DFT results

rev-vdW-DF2 predicts that Ru(EtCp)(dmpd) adsorbed on Ru(0001) precovered with 0.6 dmpd per nm² (1.59 nm² cell, dmpd: 2,4-dimethylpentadienyl) (remark: this method missed its lab check on clean surfaces; it binds differently on the clean surface) has a ΔE_ads relative to the clean surface (positive = weaker adsorption) of 0.26 eV.
r²SCAN+rVV10//rev-vdW-DF2 gives H2 adsorbed on Mo(110) already carrying 8.0 O adatoms per square nanometre (1.12 nm² surface supercell) (remark: the same calculation in rev-vdW-DF2 missed its lab check on clean surfaces; it may split as it lands; it binds differently on the clean surface) a ΔE_ads relative to the clean surface (positive = weaker adsorption) of 0.41 eV.
optB88-vdW//rev-vdW-DF2 gives atomic oxygen bound to Rh(111) in the presence of 1.9 preadsorbed Cp ligands per nm² (1.57 nm² surface supercell) (remark: the same calculation in rev-vdW-DF2 missed its lab check on clean surfaces; the clean surface's cell may differ in width) a ΔE_ads relative to the clean surface (positive = weaker adsorption) of -0.03 eV.
r²SCAN+rVV10//rev-vdW-DF2 predicts that Al(Me-amd)(CH3) adsorbed on Al-terminated θ-CuAl2(001) precovered with 8.2 N per nm² (1.46 nm² cell, Me-amd: N,N'-dimethylacetamidinate) (remark: the same calculation in rev-vdW-DF2 missed its lab check on clean surfaces; the surface itself rearranges; the search may have missed a lower arrangement of the layer; may include a further rebuilding of the surface; it binds differently on the clean surface) has a ΔE_ads relative to the clean surface (positive = weaker adsorption) of -1.28 eV.
optB88-vdW//rev-vdW-DF2 gives CH3CH2I adsorbed on Ir(111) precovered with 1.9 hfac per nm² (1.61 nm² cell, hfac: hexafluoroacetylacetonate) (remark: the same calculation in rev-vdW-DF2 missed its lab check on clean surfaces; the clean surface's cell may differ in width) a ΔE_ads relative to the clean surface (positive = weaker adsorption) of -0.23 eV.
r²SCAN+rVV10//rev-vdW-DF2 gives HI adsorbed on Al/Ni-terminated NiAl(110) precovered with 4.3 I per nm² (0.94 nm² cell) (remark: the same calculation in rev-vdW-DF2 missed its lab check on clean surfaces; an adsorbed state may be short-lived; it binds differently on the clean surface) a ΔE_ads relative to the clean surface (positive = weaker adsorption) of 0.10 eV.
rev-vdW-DF2 gives H2O on Si-terminated CoSi2(111) with 16.1 preadsorbed Si atoms per nm² (1.12 nm² surface supercell) (remark: this method missed its lab check on clean surfaces; it binds differently on the clean surface) a ΔE_ads relative to the clean surface (positive = weaker adsorption) of 0.17 eV.